First-principles data

- caesium hexachloroplumbate(IV) (Fm-3m, #225): r2SCAN+rVV10 D_calc 4.09 g/cc, ΔE vs. competing phases -67 meV/atom, energy of cohesion 3.08 eV/atom
- NaAcGeSe4 (P21): r²SCAN D_calc 4.88 g/cc, energy of cohesion 3.98 eV/atom
- kagome CoSn: r²SCAN D_calc 8.88 g/cc, DOS at the Fermi level 0.37 per eV per atom
- PdPb2 (Fm-3m): r²SCAN D_calc 11.28 g/cc, ΔE vs. competing phases 17 meV/atom, energy of cohesion 3.45 eV/atom, DOS at the Fermi level 0.46 per eV per atom
- Li2BaMg2Ge2 (lithium barium magnesium germanide) (R-3m, #166): r2SCAN+rVV10 D_calc 3.63 g/cc, energy of cohesion 2.97 eV/atom, DOS at the Fermi level 0.061 per eV per atom
- lithium tetrahydridoborate (I-4, #82): rev-vdW-DF2 D_calc 0.71 g/cc, ΔE vs. competing phases 22 meV/atom [observed: LiBH4 (Pnma): density = 660 kg/m³ (298 K)]
- LaSbTe (I4/mmm, #139): r2SCAN+rVV10 D_calc 6.92 g/cc, ΔE vs. competing phases 15 meV/atom, energy of cohesion 4.66 eV/atom, DOS at the Fermi level 0.20 per eV per atom
- tetragonal sodium tetrathioantimonate (P-42_1c, #114): r2SCAN+rVV10 D_calc 2.92 g/cc, ΔE vs. competing phases -20 meV/atom, energy of cohesion 3.26 eV/atom
- CsAlSi (cesium aluminum silicide) (P4/nmm, #129): r²SCAN D_calc 3.57 g/cc, ΔE vs. competing phases -5 meV/atom, energy of cohesion 3.10 eV/atom, DOS at the Fermi level 0.17 per eV per atom
- SrGa2P2 (strontium gallium phosphide) (P6_3/mmc, #194): r²SCAN D_calc 4.29 g/cc, ΔE vs. competing phases 12 meV/atom, energy of cohesion 3.64 eV/atom
- NaTcO4 (Fd-3m): r²SCAN D_calc 3.10 g/cc, energy of cohesion 4.84 eV/atom
- Mg2PdIn2 intermetallic (I4/mmm, #139): r2SCAN+rVV10 D_calc 6.29 g/cc, ΔE vs. competing phases 61 meV/atom, energy of cohesion 3.00 eV/atom, DOS at the Fermi level 0.41 per eV per atom
- CaSbS2I (C2/m, #12): rev-vdW-DF2 D_calc 4.16 g/cc, ΔE vs. competing phases 29 meV/atom
- Sn3S4 (tin sulfide) (R-3m, #166): r2SCAN+rVV10 D_calc 4.40 g/cc, ΔE vs. competing phases 84 meV/atom, energy of cohesion 3.68 eV/atom
- RbNa2Nb3O9 (Pmc21): r2SCAN+rVV10 D_calc 4.86 g/cc, ΔE vs. competing phases 18 meV/atom, energy of cohesion 6.03 eV/atom
- KCuTiTe3 (potassium copper titanium telluride) (C222_1, #20): r²SCAN D_calc 4.46 g/cc, ΔE vs. competing phases 49 meV/atom, energy of cohesion 3.49 eV/atom
- BaTh2Pd3P3 (barium thorium palladium phosphide) (P-6m2, #187): r²SCAN D_calc 8.61 g/cc, energy of cohesion 5.33 eV/atom, DOS at the Fermi level 0.70 per eV per atom
- bismuth thiobromide (Pnma, #62): r2SCAN+rVV10 D_calc 6.09 g/cc, energy of cohesion 2.98 eV/atom [observed: density = 6.83 g/cm³ (298 K, X-ray)]
- Na3VO4 (Pmn21): r2SCAN+rVV10 D_calc 2.64 g/cc, ΔE vs. competing phases -74 meV/atom, energy of cohesion 4.82 eV/atom [observed: Na3VO4 (cubic): density = 2.722 g/cm³]
- NaScCr2O8 (sodium scandium chromium oxide) (C2/m, #12): r²SCAN D_calc 2.94 g/cc, energy of cohesion 5.23 eV/atom
- AgLaOTe (P4/nmm, #129): r²SCAN D_calc 7.24 g/cc, ΔE vs. competing phases -13 meV/atom, energy of cohesion 5.09 eV/atom
- PdBe4Zn intermetallic (F-43m, #216): r²SCAN D_calc 5.93 g/cc, ΔE vs. competing phases -12 meV/atom, energy of cohesion 3.78 eV/atom, DOS at the Fermi level 0.15 per eV per atom
- RuRhAs2 (ruthenium rhodium arsenide) (P2_1/m, #11): r²SCAN D_calc 9.51 g/cc, ΔE vs. competing phases -1 meV/atom, energy of cohesion 4.82 eV/atom, DOS at the Fermi level 0.21 per eV per atom
- CsCu3S2 (cesium copper sulfide) (P-3m1, #164): r²SCAN D_calc 3.93 g/cc, ΔE vs. competing phases -36 meV/atom, energy of cohesion 3.67 eV/atom
- lithium zinc antimonide (F-43m, #216): r²SCAN D_calc 5.05 g/cc, ΔE vs. competing phases 6 meV/atom, energy of cohesion 2.31 eV/atom [observed: LiZnSb (GaGeLi type, P63mc): density = 5.222 g/cm³]
- Pd2AuH2 (palladium gold hydride) (I4/mmm, #139): r²SCAN D_calc 13.03 g/cc, ΔE vs. competing phases 56 meV/atom, energy of cohesion 3.30 eV/atom, DOS at the Fermi level 0.19 per eV per atom
- yttrium triiodide (R-3, #148): r2SCAN+rVV10 D_calc 4.59 g/cc, ΔE vs. competing phases -215 meV/atom, energy of cohesion 3.78 eV/atom [observed: density = 4.62 g/cm³ (trigonal), cohesive energy = 3.46 eV per atom (heats of formation)]
- BaCu4S3 (barium copper sulfide) (Cmcm, #63): r²SCAN D_calc 5.64 g/cc, ΔE vs. competing phases 9 meV/atom, energy of cohesion 4.10 eV/atom
- Ca3Pt intermetallic (P6_322, #182): r²SCAN D_calc 3.78 g/cc, ΔE vs. competing phases 35 meV/atom, energy of cohesion 3.59 eV/atom, DOS at the Fermi level 0.39 per eV per atom
- TiAu2Cd intermetallic (Fm-3m, #225): PBEsol D_calc 13.36 g/cc, DOS at the Fermi level 0.56 per eV per atom
- LuOCl (R-3m): r2SCAN+rVV10 D_calc 6.93 g/cc, ΔE vs. competing phases -106 meV/atom, energy of cohesion 6.37 eV/atom
- Pd3Si (palladium silicide) (R-3c, #167): PBEsol D_calc 10.27 g/cc, DOS at the Fermi level 0.11 per eV per atom [observed: Pd3Si (Pnma): density = 10.118 g/cm³ (X-ray)]